Relaxed structures from a DFT study of interstitial O at the B core of the 30° Shockley partial in BAs (F-43m)

They can include metastable forms and reference structures, such as a clean host or a free molecule. Learned potentials proposed many of the starting structures, and made any amorphous part.

The defect in the dipole's cell (As288B288O), relaxed in r2SCAN:
577
Lattice="18.0959 -16.6167 0.8433 17.1672 16.6167 -0.6945 0 0 13.5337" pbc="T T T"
As 10.558 7.948 -0.259
As 22.318 7.939 -0.151
B 12.534 8.632 -0.159
B 24.258 8.638 -0.215
B 14.578 3.105 -0.059
B 20.442 3.111 -0.058
As 14.528 5.176 -0.112
As 20.397 5.179 -0.099
B 16.484 5.865 -0.092
B 22.335 5.878 -0.146
As 16.466 7.937 -0.101
B 18.421 8.625 -0.099
As 12.555 10.715 -0.132
As 18.427 10.696 -0.073
B 14.531 11.397 -0.073
B 20.379 11.384 -0.095
As 18.507 2.414 -0.027
As 14.579 13.473 -0.001
As 20.404 13.455 -0.038
B 16.552 14.168 0.015
B 12.798 0.332 0.075
B 22.663 -2.401 0.21
As 10.905 -0.387 0.151
B 10.939 -2.471 0.255
As 24.714 -5.846 0.384
B 9.052 -5.302 0.4
As 9.053 -3.282 0.396
As 7.09 -5.936 0.497
B 26.712 -5.187 0.515
B 5.177 -2.473 0.609
As 5.226 -0.371 0.744
As 26.905 -3.147 0.808
B 3.343 0.353 0.83
B 28.83 -2.417 0.912
As 34.773 -0.355 0.976
B 32.854 0.35 1.025
As 3.545 2.436 1.01
B 5.551 3.112 1.085
As 28.869 -0.315 1.187
As 5.595 5.191 1.159
B 29.112 3.179 1.294
As 29.137 5.23 1.32
B 7.581 5.854 1.323
B 25.251 5.911 1.435
As 25.239 7.959 1.446
B 9.579 8.636 1.412
As 9.648 2.365 1.5
As 27.181 2.51 1.473
As 11.566 5.168 1.499
As 23.321 5.193 1.529
As 13.521 7.941 1.549
As 21.433 2.422 1.632
B 11.608 3.09 1.564
B 23.359 3.126 1.563
As 17.47 5.174 1.608
B 13.531 5.863 1.561
B 19.416 5.866 1.594
As 19.397 7.933 1.586
B 15.486 8.628 1.589
B 21.343 8.623 1.554
As 15.501 10.703 1.619
As 21.342 10.684 1.576
B 17.462 11.394 1.631
As 8.093 -0.564 1.748
As 19.599 -0.348 1.75
As 25.42 -0.326 1.715
B 21.531 0.35 1.71
As 15.574 2.412 1.658
B 17.518 3.104 1.653
As 17.504 13.468 1.696
B 19.46 14.163 1.682
B 17.748 -13.474 1.847
As 13.746 -0.362 1.8
B 9.903 0.313 1.808
B 15.676 0.341 1.765
As 15.789 -14.175 1.856
As 17.796 -11.402 1.907
B 19.759 -10.712 1.925
As 19.779 -8.637 1.949
B 15.864 -7.945 1.945
As 15.85 -5.877 1.932
B 17.797 -5.184 1.92
As 11.913 -3.144 1.948
As 17.752 -3.114 1.868
B 13.837 -2.433 1.883
B 19.696 -2.42 1.863
B 13.912 -10.7 1.957
As 13.919 -8.638 1.975
B 21.744 -7.95 1.993
As 21.738 -5.872 1.973
B 11.945 -5.211 1.989
B 23.703 -5.177 2.042
As 23.68 -3.102 1.968
As 25.698 -8.663 2.146
B 10.023 -7.981 2.075
As 10.015 -5.932 2.083
B 8.069 -2.57 2.079
B 6.118 -5.253 2.213
B 25.639 -2.388 2.15
B 27.173 0.554 2.169
As 27.708 -5.891 2.256
As 6.13 -3.201 2.251
B 29.696 -5.211 2.411
B 6.346 0.317 2.413
As 29.801 -3.133 2.539
As 2.384 -0.359 2.505
B 31.765 -2.444 2.571
B 0.466 0.35 2.556
As 31.916 -0.355 2.713
B 30.037 0.346 2.791
As 6.554 2.386 2.77
As 30.082 2.45 2.929
B 28.167 5.92 3.032
B 8.577 3.027 3.095
B 26.208 3.279 3.123
As 8.579 5.136 3.062
As 26.207 5.285 3.122
As 10.563 7.937 3.135
B 10.558 5.843 3.16
B 22.342 5.875 3.233
As 22.321 7.937 3.23
B 12.538 8.625 3.233
B 24.265 8.628 3.166
As 12.619 2.4 3.305
As 24.327 2.45 3.255
B 14.572 3.101 3.326
B 20.448 3.109 3.323
As 14.525 5.173 3.272
As 20.402 5.178 3.282
B 16.482 5.864 3.291
As 16.467 7.936 3.282
B 18.422 8.626 3.283
As 12.562 10.707 3.268
As 18.431 10.698 3.31
B 14.535 11.395 3.321
B 20.384 11.388 3.287
As 20.419 13.46 3.343
As 22.478 -0.339 3.437
B 18.611 0.343 3.434
B 24.368 0.354 3.351
As 18.513 2.414 3.354
As 14.6 13.471 3.406
B 16.56 14.167 3.416
As 18.701 -14.176 3.528
B 16.76 -2.423 3.547
As 16.678 -0.351 3.46
B 12.739 0.331 3.479
B 14.848 -13.465 3.577
B 20.677 -13.477 3.552
As 14.879 -11.397 3.629
As 20.732 -11.404 3.618
B 16.829 -10.707 3.61
As 16.841 -8.636 3.632
B 18.796 -7.946 3.636
As 18.783 -5.874 3.622
B 14.868 -5.19 3.623
B 20.738 -5.185 3.643
As 14.826 -3.122 3.576
As 20.693 -3.113 3.581
B 10.925 -2.459 3.642
B 22.642 -2.408 3.602
As 10.808 -0.394 3.555
B 22.709 -10.723 3.681
As 11.003 -8.652 3.742
As 22.733 -8.64 3.702
B 12.943 -7.952 3.678
As 12.93 -5.89 3.669
B 24.709 -7.955 3.803
As 24.717 -5.859 3.77
B 9.027 -5.238 3.789
As 9.014 -3.172 3.789
As 7.089 -5.932 3.88
B 26.699 -5.155 3.885
As 26.722 -3.049 3.885
B 5.207 -2.477 3.99
B 27.23 0.557 3.992
As 5.341 -0.39 4.102
B 28.764 -2.396 4.179
B 3.413 0.343 4.186
As 34.756 -0.354 4.391
As 28.992 -0.318 4.43
B 32.836 0.353 4.444
As 3.558 2.429 4.385
B 5.557 3.105 4.457
As 5.598 5.187 4.537
B 29.133 3.191 4.644
As 27.212 2.511 4.706
As 29.144 5.237 4.693
B 7.583 5.851 4.705
B 25.248 5.916 4.844
As 25.238 7.963 4.847
B 9.571 8.651 4.789
As 9.621 2.354 4.89
B 23.352 3.13 4.949
As 11.561 5.158 4.887
As 23.317 5.197 4.918
B 13.529 5.856 4.947
As 13.523 7.933 4.936
B 21.34 8.624 4.934
As 25.519 -0.282 4.989
As 15.576 2.412 5.038
As 21.427 2.423 5.022
B 11.596 3.078 4.952
B 17.518 3.105 5.033
As 17.47 5.175 4.989
B 19.415 5.866 4.973
As 19.395 7.933 4.968
B 15.488 8.623 4.974
As 15.505 10.698 5.005
As 21.339 10.683 4.96
B 17.467 11.391 5.016
As 19.585 -0.348 5.15
B 15.684 0.341 5.133
B 21.51 0.35 5.115
As 17.516 13.465 5.082
B 19.471 14.162 5.065
As 15.786 -14.172 5.25
B 17.746 -13.472 5.238
B 19.689 -2.42 5.247
As 13.762 -0.361 5.163
B 9.796 0.3 5.246
As 17.795 -11.4 5.293
B 13.917 -10.696 5.337
B 19.758 -10.709 5.31
As 19.778 -8.634 5.333
B 15.865 -7.944 5.328
As 15.849 -5.877 5.316
B 17.794 -5.184 5.304
As 11.916 -3.145 5.324
As 17.747 -3.114 5.252
As 23.679 -3.08 5.341
B 13.839 -2.433 5.26
As 13.92 -8.635 5.358
B 10.023 -7.982 5.447
B 21.745 -7.946 5.377
As 10.017 -5.934 5.447
As 21.74 -5.866 5.356
B 11.947 -5.212 5.366
B 23.707 -5.166 5.419
B 25.646 -2.343 5.42
As 25.697 -8.665 5.529
B 8.043 -2.563 5.546
As 27.684 -5.866 5.618
B 6.114 -5.258 5.6
As 6.116 -3.21 5.651
B 29.667 -5.193 5.786
As 29.709 -3.105 5.881
B 31.705 -2.434 5.939
As 8.034 -0.559 5.912
As 2.417 -0.36 5.869
B 6.232 0.335 5.854
B 0.499 0.351 5.924
As 31.811 -0.341 6.121
B 29.86 0.383 6.208
As 6.528 2.397 6.165
As 30.031 2.466 6.318
As 8.574 5.138 6.447
B 28.173 5.911 6.413
B 8.567 3.033 6.484
B 26.265 3.124 6.493
As 26.239 5.205 6.497
B 10.555 5.847 6.541
As 10.558 7.943 6.511
B 24.257 8.64 6.549
As 24.341 2.451 6.629
B 22.331 5.887 6.611
As 22.316 7.944 6.61
B 12.533 8.631 6.609
As 12.551 10.715 6.638
B 24.502 0.391 6.702
As 12.629 2.401 6.685
As 18.503 2.415 6.736
B 14.578 3.103 6.709
B 20.436 3.114 6.703
As 14.529 5.174 6.657
As 20.395 5.182 6.664
B 16.484 5.864 6.675
As 16.468 7.935 6.668
B 18.422 8.624 6.668
As 18.429 10.695 6.697
B 14.528 11.397 6.695
B 20.38 11.383 6.673
As 20.407 13.454 6.733
As 16.656 -0.352 6.845
As 22.549 -0.332 6.798
B 12.798 0.332 6.842
B 18.583 0.344 6.818
As 14.577 13.473 6.77
B 16.552 14.168 6.787
As 18.712 -14.175 6.908
B 20.686 -13.478 6.931
B 16.751 -2.423 6.93
As 10.905 -0.387 6.918
B 14.825 -13.47 6.964
As 14.871 -11.399 7.014
As 20.736 -11.404 6.999
B 16.825 -10.708 6.994
As 16.84 -8.637 7.016
B 18.795 -7.945 7.02
As 18.784 -5.872 7.004
B 14.864 -5.19 7.007
B 20.739 -5.18 7.024
As 14.818 -3.121 6.96
As 20.692 -3.105 6.96
B 10.939 -2.471 7.021
B 22.643 -2.403 6.977
B 22.712 -10.726 7.062
As 10.998 -8.65 7.125
As 22.733 -8.64 7.084
B 12.941 -7.953 7.062
As 12.925 -5.89 7.053
As 24.71 -5.853 7.149
B 24.707 -7.952 7.183
B 9.052 -5.302 7.166
B 26.682 -5.13 7.248
As 9.053 -3.282 7.163
As 26.685 -3.013 7.181
As 7.091 -5.935 7.263
B 5.179 -2.473 7.378
As 5.227 -0.371 7.512
B 28.709 -2.373 7.562
B 3.344 0.353 7.599
As 34.773 -0.354 7.747
B 32.855 0.353 7.797
As 3.546 2.436 7.777
As 28.854 -0.292 7.928
B 5.551 3.113 7.852
As 5.594 5.191 7.926
B 29.113 3.188 8.059
As 29.138 5.236 8.086
B 7.58 5.855 8.09
As 27.177 2.534 8.234
B 25.248 5.92 8.198
As 25.239 7.965 8.211
B 9.568 8.658 8.163
As 9.648 2.365 8.267
B 11.608 3.09 8.333
B 23.341 3.161 8.311
As 11.566 5.168 8.267
As 23.312 5.215 8.285
B 13.531 5.864 8.329
As 13.52 7.942 8.316
B 21.343 8.623 8.32
As 21.343 10.684 8.344
As 15.574 2.411 8.425
As 21.424 2.431 8.392
B 17.517 3.105 8.419
As 17.47 5.174 8.375
B 19.416 5.866 8.36
As 19.397 7.933 8.354
B 15.485 8.629 8.356
As 15.498 10.704 8.386
B 17.461 11.393 8.399
As 8.094 -0.564 8.515
As 19.584 -0.345 8.509
As 25.384 -0.273 8.472
B 15.675 0.341 8.532
B 21.508 0.358 8.465
As 17.5 13.467 8.465
B 19.458 14.163 8.451
As 15.79 -14.173 8.625
B 17.748 -13.473 8.615
As 17.744 -3.113 8.632
B 19.683 -2.417 8.623
As 13.746 -0.362 8.568
B 9.904 0.313 8.576
As 17.796 -11.401 8.675
B 13.913 -10.697 8.724
B 19.759 -10.711 8.692
As 13.919 -8.636 8.742
As 19.778 -8.636 8.716
B 15.865 -7.944 8.711
As 15.85 -5.877 8.699
As 21.734 -5.868 8.738
B 17.795 -5.183 8.686
As 11.914 -3.143 8.715
As 23.653 -3.086 8.714
B 13.838 -2.433 8.65
B 25.602 -2.347 8.741
B 10.023 -7.979 8.841
B 21.742 -7.948 8.759
B 11.946 -5.21 8.756
B 23.695 -5.167 8.799
B 8.071 -2.57 8.846
As 25.695 -8.661 8.91
As 10.016 -5.93 8.85
B 27.159 0.585 8.912
As 27.678 -5.858 8.985
B 6.12 -5.254 8.98
As 6.132 -3.201 9.019
B 29.664 -5.194 9.158
As 29.702 -3.113 9.244
B 6.348 0.317 9.181
B 31.708 -2.441 9.31
As 2.384 -0.36 9.274
B 0.465 0.35 9.324
As 31.895 -0.355 9.475
As 6.555 2.386 9.537
B 30.013 0.345 9.559
As 30.074 2.451 9.695
As 8.579 5.139 9.827
B 28.167 5.925 9.798
B 8.577 3.029 9.862
B 26.2 3.299 9.883
As 26.204 5.299 9.887
B 10.555 5.853 9.923
As 10.555 7.952 9.892
B 24.266 8.628 9.935
As 24.299 2.509 9.992
As 14.526 5.174 10.039
As 20.401 5.18 10.05
B 22.34 5.879 10.001
As 16.466 7.936 10.049
As 22.32 7.939 9.999
B 12.53 8.637 9.993
As 12.546 10.722 10.02
B 24.299 0.455 10.051
As 12.62 2.4 10.072
As 18.512 2.415 10.121
B 14.573 3.102 10.094
B 20.446 3.112 10.089
B 16.482 5.864 10.059
B 18.422 8.626 10.051
As 18.43 10.697 10.077
B 14.522 11.399 10.081
B 20.384 11.386 10.055
As 20.419 13.459 10.11
As 16.678 -0.351 10.228
As 22.449 -0.319 10.186
B 12.74 0.332 10.247
B 18.608 0.345 10.201
As 14.561 13.475 10.157
B 16.538 14.168 10.175
As 18.7 -14.176 10.296
B 14.843 -13.466 10.343
B 20.677 -13.476 10.319
As 14.827 -3.121 10.344
As 20.68 -3.105 10.337
B 16.761 -2.422 10.315
B 22.615 -2.395 10.349
As 10.809 -0.394 10.323
As 14.878 -11.397 10.396
As 20.731 -11.403 10.385
B 16.828 -10.706 10.377
B 22.708 -10.722 10.448
As 16.841 -8.635 10.399
B 12.944 -7.949 10.445
B 18.796 -7.945 10.403
As 12.931 -5.889 10.436
As 18.783 -5.873 10.389
B 14.869 -5.189 10.391
B 20.737 -5.179 10.408
B 10.926 -2.459 10.409
As 11.004 -8.649 10.509
As 22.731 -8.638 10.468
As 24.707 -5.852 10.527
As 26.67 -3.026 10.472
B 24.704 -7.949 10.565
As 7.09 -5.932 10.648
B 9.028 -5.238 10.556
B 26.675 -5.128 10.613
As 9.016 -3.172 10.556
B 27.201 0.584 10.729
B 5.207 -2.477 10.757
B 28.704 -2.392 10.92
As 5.341 -0.39 10.869
B 3.414 0.343 10.952
As 34.747 -0.355 11.154
As 28.944 -0.323 11.191
B 32.823 0.35 11.206
As 3.559 2.43 11.152
B 5.558 3.107 11.224
As 5.599 5.189 11.304
B 29.128 3.195 11.409
As 27.206 2.523 11.463
As 29.144 5.239 11.46
B 7.583 5.856 11.471
B 9.566 8.666 11.548
As 25.418 -0.169 11.611
B 25.249 5.917 11.615
As 25.239 7.963 11.616
As 9.621 2.355 11.657
B 11.595 3.081 11.717
B 23.349 3.137 11.72
As 11.56 5.163 11.65
As 23.316 5.201 11.69
B 13.528 5.861 11.712
B 19.417 5.865 11.743
As 13.519 7.94 11.697
As 19.396 7.932 11.736
B 15.485 8.627 11.738
B 21.342 8.621 11.704
As 21.339 10.681 11.729
As 15.578 2.412 11.806
As 21.426 2.426 11.79
B 17.52 3.105 11.802
As 17.471 5.175 11.757
As 15.5 10.702 11.766
B 17.463 11.392 11.78
As 17.506 13.466 11.841
B 19.465 14.162 11.827
B 25.566 -2.192 11.937
As 13.764 -0.361 11.932
As 19.585 -0.346 11.919
B 15.687 0.341 11.902
B 21.506 0.355 11.883
As 15.78 -14.175 12.015
B 17.742 -13.473 12.004
As 17.751 -3.113 12.022
B 13.841 -2.433 12.028
B 19.694 -2.418 12.016
B 9.796 0.301 12.013
As 17.794 -11.401 12.06
B 13.916 -10.694 12.104
B 19.757 -10.709 12.077
As 13.921 -8.634 12.125
As 19.779 -8.633 12.1
B 15.866 -7.943 12.096
B 21.745 -7.942 12.143
As 15.851 -5.876 12.084
As 21.744 -5.861 12.123
B 11.948 -5.211 12.134
B 17.796 -5.183 12.072
As 11.918 -3.145 12.092
As 23.654 -3.058 12.07
B 10.023 -7.981 12.215
As 10.018 -5.934 12.215
B 23.71 -5.148 12.177
As 25.696 -8.658 12.291
B 8.043 -2.563 12.313
As 27.68 -5.844 12.366
B 6.114 -5.259 12.368
As 6.117 -3.21 12.418
B 29.664 -5.189 12.55
As 29.679 -3.107 12.644
As 2.414 -0.36 12.633
B 6.233 0.335 12.62
B 31.683 -2.435 12.703
As 8.034 -0.559 12.678
B 0.496 0.351 12.687
As 31.797 -0.344 12.883
As 6.529 2.398 12.931
O 26.427 -2.073 13.04
B 29.838 0.366 12.974
As 30.02 2.455 13.085
B 8.567 3.034 13.25
As 8.574 5.14 13.213
B 28.173 5.908 13.181
B 26.268 3.113 13.263
As 26.241 5.198 13.267
B 10.554 5.851 13.305
As 24.347 2.437 13.4
B 24.51 0.372 13.451
As 12.629 2.402 13.451
As 16.661 -0.352 13.616
As 22.556 -0.333 13.565
B 18.59 0.342 13.591
As 18.711 -14.175 13.673
B 14.818 -13.476 13.73
B 20.685 -13.478 13.697
As 14.821 -3.121 13.728
As 20.706 -3.105 13.733
B 16.756 -2.423 13.7
As 14.868 -11.402 13.78
As 20.736 -11.403 13.765
B 16.823 -10.71 13.761
B 22.713 -10.724 13.829
As 16.84 -8.637 13.783
B 12.941 -7.954 13.829
B 18.796 -7.945 13.787
As 12.925 -5.891 13.82
As 18.787 -5.872 13.772
B 14.864 -5.19 13.775
B 20.744 -5.179 13.793
As 10.998 -8.652 13.893
As 22.735 -8.638 13.851
B 24.711 -7.947 13.949
